## MoPt, (001) film, about 10 Å thick ({10-10} on the underlying hexagonal axes)
vdW-DF-cx results
calculated band gap: 0.00 eV

## wolframite-type O4ScTa
DFT-PBE results
calculated band gap: 4.14 eV